First-principles data

formula & symmetry & functional & net magnetic moment [μB per atom] \\
\hline
CuAu-I In$_{0.5}$Al$_{0.5}$As & - & HSE06 hybrid DFT & 0.00 \\
Ag2 As2 Th1 & P$\bar{3}$m1 & r2SCAN meta-GGA & 0.00 \\
O6 Rb1 Ru2 & Fd$\bar{3}$m & r2SCAN meta-GGA & 0.00 \\
Tl3CaHgTa3O14 & C2/c & r²SCAN+rVV10 & 0.00 \\
Cs2 Ge4 Ni4 Sr1 & I4/mmm & r²SCAN+rVV10 & 0.00 \\
Bi1 C3 Ga1 Ti4 & R3m & r2SCAN meta-GGA & 0.00 \\
Al1 H1 O7 V2 & Cmmm & r2SCAN meta-GGA & 0.00 \\
Hf1 P4 Si2 & R$\bar{3}$m & r2SCAN meta-GGA & 0.00 \\